Calculations on ordered InP0.5As0.5 (P3m1, trigonal) with r²SCAN yield a lowest optical-branch frequency at the BZ center (negative for an imaginary mode) of 30.44 cm^-1. With HSE, we obtain for CdZnSi2SbP3 (P1, triclinic) (external pressure of 6 GPa) a lowest optical-branch frequency at the BZ center (negative for an imaginary mode) of 63.72 cm^-1.